Calculated properties

Task: estimate the r²SCAN+rVV10 result for a surface N atom (bonded to 2 H and Si, and to Ir of the adsorbate; 0.3 Å above the adsorbate-free surface's top heavy atom) beside the adsorbed product of the step N-H* + Ir(acac)3 → N-Ir(acac)2* + Hacac on NH2/NH-terminated β-Si3N4(0001) with 6.0 NH2 nm⁻² and 6.0 NH nm⁻² (coverage 0.67 per nm²) (remark: the product may have lower forms).
Answer: bond length d(N-H) 1.02 angstrom, bond length d(N-Si) 1.81 angstrom and N(surface)-Ir(adsorbate) bond distance 2.19 angstrom

Q: What does HSE06 on r²SCAN geometries give for a Ga atom (bonded to 4 O at 1.82 to 1.87 Å) (the higher in coupling of 2 such) in a-In–Ga–Zn–O with cation ratio In:Ga:Zn = 1:1:2 (defect-free, quenched sample 6) (remark: such values missed their lab check; a learned potential made the glass; the sign means little, as η is near 1)?
A: The ⁷¹Ga quadrupolar coupling constant C_Q is 15.1 MHz.

Task: estimate the a collision-limit estimate on CCSD(T)//PBE0-D3(BJ) result for the gas-phase reaction MoF5(OEt) → MoF5 + OEt (remark: not checked against measurements).
Answer: upper limit of log10 k∞ (k∞ in s⁻¹) at 200 °C -10.2, upper limit of log10 k∞ (k∞ in s⁻¹) at 300 °C -4.9 and upper limit of log10 k∞ (k∞ in s⁻¹) at 400 °C -1.2

Task: estimate the r²SCAN+rVV10 result for the band of the symmetric Ir-O stretch of O bonded to three Ir (4 modes per cell) on Ir(111), with a quarter layer of O in fcc hollows (2×2) (1.0 nm² cell) (remark: not checked against measurements).
Answer: surface-normal component of the infrared intensity per cell 14 km/mol

Task: estimate the harmonic transition-state theory on optB88-vdW//rev-vdW-DF2 result for the elementary step NH3* → NH2* + H* on CH-covered Ru(0001) with 9.8 preadsorbed CH per nm² (1.02 nm² cell) (remark: the same calculation in rev-vdW-DF2 missed its lab check on clean surfaces' barriers; the barrier may be too high, as the path starts above the reactants' lowest state).
Answer: log10(kf/s⁻¹) at 200 °C 0.3, log10(kf/s⁻¹) at 300 °C 2.4, log10(kf/s⁻¹) at 400 °C 3.9 and lg(k_rev/s⁻¹) at 300 °C, site-normalised, unit coverages 1.7

Task: estimate the transition-state theory on rev-vdW-DF2//r²SCAN+rVV10 result for HfCl4 adsorbed on a full inhibitor layer of butylphosphonic acid (bound by BuPO3H2 + OH* → PC4H10O3* + H2O; 5.4 per nm²), less one molecule per cell, on amorphous Al2O3 film surface with an areal OH density of 7.2/nm² (1.11 nm² cell, gas at 10 Pa) (remark: not checked against measurements; it binds more strongly between the inhibitors; one patch of a glass that a learned potential made; rates may be too high at low temperature; the reference layer relaxed to a lower form; the slab has a lower form; with estimated vibrations).
Answer: log₁₀ of the equilibrium fractional surface coverage of the undissociated molecule at 250 °C, reactions excluded -6.9

Task: estimate the transition-state theory on HSE06-D3(BJ)//r²SCAN+rVV10 result for the ligand transfer Cl* + Al(CH3)3 → CH3* + AlCl(CH3)2, which hands CH3 to a top Zn atom (originally bonded to 4 Cl) on δ-ZnCl2(100) surface (1.82 nm² cell) (remark: r2SCAN+rVV10 missed its lab check on barriers; the products lie above the transition state).
Answer: log10(rate/s⁻¹) per free site, from the gas at 1 Torr and 150 °C -0.7, log10(rate/s⁻¹) per free site, from the gas at 1 Torr and 250 °C -0.7, log10(rate/s⁻¹) per free site, from the gas at 1 Torr and 350 °C -0.7, log10 k (k in s⁻¹) at 150 °C, starting from the adsorbed state 5.2, log10 k (k in s⁻¹) at 250 °C, starting from the adsorbed state 6.4 and log10 k (k in s⁻¹) at 350 °C, starting from the adsorbed state 7.1

Q: What does rev-vdW-DF2 give for CH4/W(110)?
A: The adsorption-induced change in zero-point energy is 0.01 eV, the sum of net atomic Bader charges over the adsorbate is -0.03 e, the work function change upon adsorption at one adsorbate per 1.14 nm² is -0.09 eV and the wavenumber of the stiffest harmonic adsorbate mode is 3054 cm⁻¹.

Task: estimate the DFT (LDA) result for wurtzite Ga0.75Sc0.25N with O on 12.5% of the anion sites and compensating vacancies on 4.17% of the cation sites (stress-free, one quasi-random Ga34Sc12N42O6 cell, uniform polarization reversal through the layered hexagonal structure) (remark: the same calculation in r2SCAN+rVV10 missed its lab check; real films switch at far lower fields).
Answer: intrinsic coercive field from the maximum slope of the switching path, forward 24.8 MV/cm and homogeneous-switching coercive field from the path's steepest slope, backward 24.4 MV/cm

Task: estimate the r²SCAN on r²SCAN+rVV10 geometries result for a substitutional Y atom occupying the Hf site at the (011) wall between head-to-tail 90° domains in polar orthorhombic HfO2 (Pca21) (a twin that exchanges b and c, by the operation (a,c,b), charge -1, defect at (0.5, 0.5, 0) of the non-polar parent's cell, one defect per 74 Å² of wall) (remark: not checked against measurements; the periodic cell distorts the wall's potential step; the wall slides freely from some places; uncorrected for its images' field, which can attract the wall).
Answer: defect–domain-wall binding energy (positive = attractive) 0.097 eV

Task: estimate the ωB97M-V/C-PCM//B3LYP-D4 result for the aqueous cleavage of the Si-Cl bond of SiCl3-Cl by HF2⁻ (3 further explicit waters, etchant at 1 mol/L, associative path) (remark: this method missed its lab check).
Answer: Gibbs free energy barrier at 25 °C (largest rise from the reactants or any preceding minimum) 46.2 kJ/mol and log10 of the Eyring rate constant per bond (s⁻¹) at 25 °C and 1 M etchant 4.7

Q: What does r²SCAN molecular dynamics give for a recoiling O atom in SiO2 (α-quartz structure, bonded to 2 Si, 180-atom cell at 0 K, kicked along [0.1 0.09 -0.19 1], 54° from pointing at a bonded neighbour, on a line that passes 1.3 Å from the Si atom 1.0 Å ahead) (remark: this method missed its lab check in oxides; from the kinematics of one head-on collision with a free atom)?
A: The minimum incident H ion energy to transfer the threshold displacement energy (any surviving defect) is 67.3 eV, the minimum incident He ion energy to transfer the threshold displacement energy (any surviving defect) is 23.4 eV, the minimum incident B ion energy to transfer the threshold displacement energy (any surviving defect) is 15.6 eV, the minimum incident F ion energy to transfer the threshold displacement energy (any surviving defect) is 15.1 eV, the minimum incident Ar ion energy to transfer the threshold displacement energy (any surviving defect) is 18.4 eV and the minimum incident As ion energy to transfer the threshold displacement energy (any surviving defect) is 25.9 eV.